1. La3Au3Bi2Sb2 (space group I2_13), temperature: 900, bands: hse06, doping: 20: Boltzmann transport at a constant relaxation time (r2SCAN's bands fitted to HSE06's, without spin-orbit coupling) Seebeck coefficient at 900 K and an electron concentration of 10²⁰ cm⁻³ in the constant relaxation time approximation -242 uV/K, n-type conductivity mass at 900 K and a doping level of 10²⁰ cm⁻³ 0.37 m0, n-type Nv*K* at 900 K and a carrier density of 10²⁰ cm⁻³ 4.4, maximum n-type power factor at 900 K (τ = 10 fs) 53.5 μW/(cm K²), maximum n-type power factor along the best axis at 900 K (τ = 10 fs) 53.5 μW/(cm K²), n-type power factor anisotropy at 900 K (best-axis peak over worst-axis value at the same doping) 1.0
2. Ir2SnSb4Te (space group Pnnm), temperature: 900, doping: 20: a constant relaxation time in r2SCAN with spin-orbit coupling Seebeck coefficient at 900 K and an electron concentration of 10²⁰ cm⁻³ in the constant relaxation time approximation -225 uV/K, thermopower at 900 K for hole doping of 10²⁰ cm⁻³ within the constant scattering time approximation 86 uV/K